Calculated properties

ordered Sn$_{0.5}$Ge$_{0.5}$Se in #166, under uniaxial strain of +3% in the [11$\bar{2}$0] direction
functional: GGA-PBEsol
atomic volume: 24.1 Å³/atom

Ag$_{4}$In$_{3}$Sn$_{3}$ in #13
functional: HSE
atomic volume: 24.0 Å³/atom

CeIrGa$_{3}$ in #107
functional: SevenNet-0 (machine-learned potential)
remark: doubtful: it relaxed to a cell whose proportions differ from the given one's by over 8%
atomic volume: 19.7 Å³/atom

Sc$_{2}$TaNbO$_{8}$ in #30, pressurized to 12 GPa
functional: r²SCAN
atomic volume: 11.0 Å³/atom